DFT results

YScSe3 (space group C2/m), bromine atom occupying a selenium lattice site (Br_Se), 4i site at (0.25, 0, 0.74), under the growth conditions most favorable for the defect by r2SCAN+rVV10 with HSE06 band edges => formation energy at the VBM for charge state +1 -1.07 eV, formation energy at the VBM for charge state 0 0.35 eV
Sc5Ir4Ag (space group P4/mmm), (001) surface, terminated by Sc over Ir, Sc, Ir, Sc, Ir, Sc and Ir by r2SCAN => workfunction 3.93 eV
α-quartz SiO2 (space group P3221), C on Si's site next to S on O's site by HSE06 (remark: C_Si–S_O(-2) can rearrange into a lower defect; some electrons of C_Si–S_O(-2) may be the host's own; C_Si–S_O can rearrange into a lower defect; the host may rearrange around C_Si–S_O(-2); some electrons of C_Si(-2) may be the host's own; the host may rearrange around C_Si(-2)) => association energy (energy released on pairing) for C_Si^{2-} + S_O^{0} → (C_Si–S_O)^{2-} 1.63 eV
Zr2Te3 (space group R-3) by r2SCAN+rVV10 => nearest-neighbour Zr–Te distance 2.90 Å
2H-BaNiO3, cobalt atom occupying a nickel lattice site (Co_Ni), at the chemical potential limit most favorable to the defect by r2SCAN with HSE06 band edges => formation energy at the VBM for charge state +1 -1.26 eV, formation energy at the VBM for charge state 0 0.06 eV, formation energy at the VBM for charge state -1 2.20 eV
Sr2YRhO6 (space group P21/c), (010) surface, terminated by O over O and Sr by r2SCAN => workfunction 5.12 eV
BiUS4 (space group P2/m) by HSE06 => theoretical E_g (monolayer) 2.25 eV
AuAlSe2 (space group Ibam), antisite selenium on the aluminum sublattice (Se_Al), at the chemical potential limit most favorable to the defect by r2SCAN+rVV10 with HSE06 band edges (remark: further charges may be stable) => ΔH_f (E_F = E_VBM + E_g/2) 1.40 eV
Ba2ScO3F (space group I4mm), chlorine atom occupying an oxygen lattice site (Cl_O), position 2a, x/a = 0, y/b = 0, z/c = 0.48 by r2SCAN with HSE06 band edges (remark: further charges may be stable) => number of unpaired electrons in the +1 charge state 0.00, number of unpaired electrons in the 0 charge state 1
tetragonal scheelite BiVO4 (space group I41/a), chlorine atom occupying an oxygen lattice site (Cl_O) by r2SCAN with HSE06 band edges => number of unpaired electrons in the +1 charge state 0.00, number of unpaired electrons in the 0 charge state 1
Mo2Ga2C (space group P63/mmc), isolated Ge impurity by r2SCAN (remark: it replaces Ga) => dissolution energy at saturation 0.01 eV, volume change ΔV -3.2 Å³ per solute atom
ordered Hf0.5Zr0.5O2 (space group Pc), aluminum-aluminum pair (Al_Zr–Al_Hf), alloy in an ordered configuration by r2SCAN (remark: the host may rearrange around Al_Hf–Al_Zr(0)) => metastable trap level E_t − E_v (0/-) 0.91 eV
Mg2CdSe3 (space group Cc), (33-1) surface, terminated by Mg2CdSe3 over Mg2CdSe3, from the bulk band edges by HSE06 => IP 6.70 eV
CdGexSi1−xP2 (x = 0.125) (space group I-42d), chemically disordered alloy by r2SCAN => formation energy per atom -0.28 eV/atom
high-temperature monoclinic BiPO4, magnesium atom occupying a bismuth lattice site (Mg_Bi) by r2SCAN with HSE06 band edges (remark: further charges may be stable) => FWHM at room temperature of the luminescence from electron capture by a centre of charge 0 0.76 eV
C8H8Cu2N8 (space group P21/c), (010) surface, terminated by H over H, from the bulk band edges by r2SCAN+rVV10 => E_vac − E_CBM 0.75 eV